Calculated properties

| compound | space group | method | remark | result |
|---|---|---|---|---|
| Rb2In2Se3S | No. 6 | DFT-PBEsol | doubtful | hole effective mass (harmonic mean over directions) 0.632 m0 |
| SnGeSe2 | P21/c | DFT-r2SCAN | - | hole effective mass (harmonic mean over directions) 0.363 m0 |
| Ag2BiSbF8 | No. 139 | DFT-PBEsol | doubtful | hole effective mass (harmonic mean over directions) 4.973 m0 |
| ordered In0.4Al0.6Sb | No. 119 | DFT-PBEsol | - | hole effective mass (harmonic mean over directions) 0.104 m0; modulus of rigidity (Hill average) 25.35 GPa; Hill Young's modulus E_H 64.91 GPa; elastic constant C11 88.35 GPa; elastic constant C12 22.38 GPa |
| CaMg2Hg3O6 | No. 12 | DFT (LDA) | - | hole effective mass (harmonic mean over directions) 1.236 m0 |
| Sb6SSe3Te5 | No. 8 | r²SCAN+D3(BJ) | doubtful: the gap is so narrow that the bands may be inverted | hole effective mass (harmonic mean over directions) 0.199 m0 |
| BiAs5Sb2Se4Te8 | No. 6 | r²SCAN+D3(BJ) | doubtful: the gap is so narrow that the bands may be inverted | hole effective mass (harmonic mean over directions) 0.194 m0 |
| Li2Ba2ZrS5 | No. 12 | rVV10 | - | hole effective mass (harmonic mean over directions) 0.647 m0 |
| Pb4CdS5 | No. 71 | DFT-PBEsol | - | hole effective mass (harmonic mean over directions) 0.361 m0; modulus of rigidity (Hill average) 27.65 GPa; Hill Young's modulus E_H 72.26 GPa; Poisson's ratio (Hill) 0.306; aggregate compressional wave velocity V_P 3.644 km s⁻¹ |
| K4AgAu3C8 | Fmmm | DFT-r2SCAN | doubtful | hole effective mass (harmonic mean over directions) 0.671 m0 |
| NH4At | No. 215 | r²SCAN+D3(BJ) | - | hole effective mass (harmonic mean over directions) 0.753 m0 |
| CsRb3Ca2H8 | No. 38 | AK13 | - | hole effective mass (harmonic mean over directions) 3.289 m0 |